First-principles data

We ran r2SCAN on SnRb2O2 [P212121] and found that its capacity for Li down to 1.5 V is 0 mAh/g.